DFT results

monoclinic Na2InGaSe4 (P2/m), elements: Ga and Na / hybrid DFT (HSE06) / energy of the cheapest swap of Ga and Na 0.70 eV